RPBE predicts that Co3SeSn2Te (R3m) has a calculated band gap E_g of 0.00 eV. HSE06 predicts that Ge has a calculated band gap E_g of 0.29 eV. PBEsol predicts that AuIn4 (Ccce) (+3% shear strain between [001] and [010]) has a calculated band gap E_g of 0.00 eV. HSE06@PBE gives ZnMg₅O₆ (No. 10) (-3.6% strain applied along the [001] axis) a calculated band gap E_g of 5.46 eV.